Simulation summary

Ca3I3Sb (I4132) / DFT-r2SCAN / optical dielectric constant calculated with r2SCAN: 4.80
scheelite hafnium germanate / DFT-r2SCAN / optical dielectric constant calculated with r2SCAN: 4.34
Ca2Pd3O8 (R-3m) / DFT-r2SCAN / optical dielectric constant calculated with r2SCAN: 6.23
thorium(IV) silicate (P21/c) / DFT-r2SCAN / optical dielectric constant calculated with r2SCAN: 3.79